First-principles data

AuUCsS3 (space group Cmcm) by DFT (PBEsol) (remark: doubtful: the result may have an error that comes from the set-up or the analysis) => largest local magnetic moment (spin contribution) 1.804 μB
RuCrV2N4 (space group P3m1), -2.4% uniaxial strain along [1-100] by DFT (PBEsol) => volume 8.4 Å³ per atom